Simulation summary

Ru₃Si (P4/mmm, no. 123)
functional: LDA
density of states within about 0.2 eV of the Fermi level: 0.628 states/eV per atom
mean Fermi velocity: 4.728 10⁵ m/s